DFT results

- ordered GeSe0.75S0.25 (P-1), interstitial cobalt atom (Co_i), ordered alloy: r²SCAN+rVV10 distance from the Co atom to its nearest neighbour, Ge (charge +1) 2.27 Å, distance from the Co atom to its nearest neighbour, S (charge 0) 2.21 Å, distance from the Co atom to its nearest neighbour, S (charge -1) 2.16 Å